- HfZr3CN3 (No. 99), neutral vacancy on the carbon sublattice, 32-atom supercell, referenced to the pure elements: HSE06 (remark: doubtful: it includes the strain energy of another functional's geometry) formation enthalpy 1.7 eV
- ordered Sn0.5Ge0.25Si0.25 (No. 186), neutral vacancy on the tin sublattice (next to 1 Ge and 3 Sn), 32-atom supercell, referenced to the pure elements: PET-MAD-S 1.6 (machine-learned potential) formation enthalpy 0.9 eV
- Pd9In2Sb (No. 123), neutral vacancy on the palladium sublattice (site 4 of 4), 24-atom supercell, referenced to the pure elements: r²SCAN+D3(BJ) formation enthalpy 1.1 eV
- ordered Ge0.6Si0.4 (No. 141), neutral interstitial germanium, Ge-rich case, periodic cell with 30 atoms: LDA (remark: doubtful: it includes the strain energy of another functional's geometry) formation enthalpy 3.1 eV